Calculated properties

Formula, Symmetry, Case, Functional, Remark, Result
NbMo2C2, R-3m, -, DFT (PBEsol), -, volume 12 Å³/atom
Cr3Pd, "Pm-3n, no. 223", -, DFT-LDA, doubtful: it includes the strain energy of another functional's geometry, formation energy 0.2 eV/atom
ZrTi2PtSi4, "Pm, no. 6", under biaxial strain of +1.6% in the (001) plane, r2SCAN meta-GGA, -, longest distance from Ti to its first shell of neighbours 2.810 Å; strain normal to the (001) plane -2.188 %
NbAu6Ag, C2/m, "-3.6% uniaxial strain along [001], other dimensions held", PET-MAD-S 1.6 (machine-learned potential), -, "energy relative to the unstrained cell 11.14 meV/atom; uniaxial stress, positive in tension -5.779 GPa"